Computed values

| Formula | Symmetry | Case | Theory | Remark | Result |
|---|---|---|---|---|---|
| CTa | Fm-3m | self-supporting film (orientation (111), thickness 0.64 nm), 5 atomic layers, symmetric Ta termination | r2SCAN | not checked against measurements | excess energy with respect to bulk at 0 K with metallic tantalum as the reference for surplus atoms 0.481 eV/atom; excess energy normalised by nominal surface area (T = 0 K, extra atoms referred to tantalum metal) 2.23 J/m² |
| Ti | P6$_{3}$/mmc | self-supporting film (orientation (0001), thickness 3.01 nm), thickness of 13 atomic planes | r2SCAN | not checked against measurements; magnetic here, unlike the bulk, perhaps spuriously | formation energy per atom relative to the parent bulk crystal at 0 K 0.142 eV/atom; surface excess energy based on nominal area at 0 K 1.98 J/m² |
| Pd2Al3 | P-3m1 | free-standing 0.21 nm thick (11-20) film, 1 atomic layer | RPBE on rescaled r2SCAN geometries | not checked against measurements | formation energy per atom relative to the parent bulk crystal at 0 K 1.060 eV/atom; surface excess energy based on nominal area at 0 K 1.10 J/m² |
| Ta2Si | I4/mcm | free-standing 0.41 nm thick (100) film, 4 atomic layers, both faces Si-terminated | RPBE on rescaled r2SCAN geometries | not checked against measurements | excess energy with respect to bulk at 0 K with diamond-cubic silicon as the reference for surplus atoms 1.004 eV/atom; E$_{excess}$/A$_{nominal}$ at 0 K (surplus atoms vs. diamond Si) 2.03 J/m² |
| Ni$_{2}$Si | Pnma | free-standing wire, 0.64 nm across and running along [100],, 15 atoms/cell, cell formula Ni$_{10}$Si$_{5}$ | RPBE on rescaled r2SCAN geometries | not checked against measurements; partly reconstructed from the ideal cut | formation energy per atom relative to the parent bulk crystal at 0 K 0.865 eV/atom; surface excess energy based on nominal area at 0 K 2.01 J/m² |
| Al$_{3}$Sc | Pm-3m | free-standing wire, 2.03 nm across and running along [110],, 110 atoms/cell, cell formula Al$_{82}$Sc$_{28}$ | RPBE on rescaled r2SCAN geometries | not checked against measurements | excess energy with respect to bulk at 0 K with metallic scandium as the reference for surplus atoms 0.266 eV/atom; excess energy normalised by nominal surface area (T = 0 K, extra atoms referred to scandium metal) 1.24 J/m² |
| AlOs | Pm-3m | free-standing wire, 0.48 nm across and running along [100],, 4 atoms/cell, cell formula Al$_{2}$Os$_{2}$ | r2SCAN | not checked against measurements | formation energy per atom relative to the parent bulk crystal at 0 K 2.158 eV/atom; surface excess energy based on nominal area at 0 K 3.07 J/m² |
| ScAl | Pm-3m | free-standing 0.51 nm thick (100) film, 3 atomic layers, both faces Al-terminated | r2SCAN | not checked against measurements | excess energy with respect to bulk at 0 K with metallic aluminum as the reference for surplus atoms 0.632 eV/atom; excess energy normalised by nominal surface area (T = 0 K, extra atoms referred to aluminum metal) 1.33 J/m² |
| Re | P6$_{3}$/mmc | self-supporting film (orientation (10-10), thickness 1.19 nm), 10 atomic layers thick, outermost Re layer on each side 0.80 Å from the subsurface layer before relaxation | RPBE on rescaled r2SCAN geometries | not checked against measurements | formation energy per atom relative to the parent bulk crystal at 0 K 0.420 eV/atom; surface excess energy based on nominal area at 0 K 2.69 J/m² |
| Ru$_{2}$Si | Pnma | free-standing wire, 0.93 nm across and running along [010],, 21 atoms/cell, cell formula Ru$_{14}$Si$_{7}$ | r2SCAN | not checked against measurements; magnetic here, unlike the bulk, perhaps spuriously | formation energy per atom relative to the parent bulk crystal at 0 K 0.953 eV/atom; surface excess energy based on nominal area at 0 K 2.73 J/m² |
| Ni | Fm-3m | self-supporting film (orientation (110), thickness 0.49 nm), thickness of 4 atomic planes | r2SCAN on rescaled PBEsol geometries | not checked against measurements | formation energy per atom relative to the parent bulk crystal at 0 K 0.678 eV/atom; surface excess energy based on nominal area at 0 K 2.54 J/m² |